Q: What does r2SCAN+rVV10 give for the reaction Si-H* + Hf(NEtMe)4 → Si-Hf(NEtMe)3* + HNEtMe (Hf(NEtMe)4 = tetrakis(ethylmethylamido)hafnium) on Si0.5Ge0.5(100)-(2×1), with one H on each dimer atom (1.22 nm² cell) (remark: one random arrangement of the alloy)?
A: The product-state length of the newly formed Hf–Si bond is 2.80 Å.